compound; case; functional; remark; result
substitutional carbon on the silicon site in the vicinity of the polar-face 4H-SiC/SiO₂ interface; 5.2 Å deep in a-SiO₂ on C-face 4H-SiC (0001̄), interface 2, 4 O neighbours; TASK; "one site in one model; not converged with the cell's size; the same calculation in HSE06 missed its lab check"; effective correlation energy U (charge -1) -2.51 eV
N vacancy close to the SiO₂/Al₀.₂₅Ga₀.₇₅N interface for the two polar orientations of Al₀.₂₅Ga₀.₇₅N; 3.9 Å into the Al0.25Ga0.75N from interface 1, the metal face, (0001), of Al0.25Ga0.75N against SiO2, at a site bonded to 2 Al + 2 Ga; HSE06; "one site in one model; includes a wider rearrangement of the stack; not converged with the cell's size; an unsure charge correction; this method missed its lab check"; effective correlation energy U (charge +2) -0.10 eV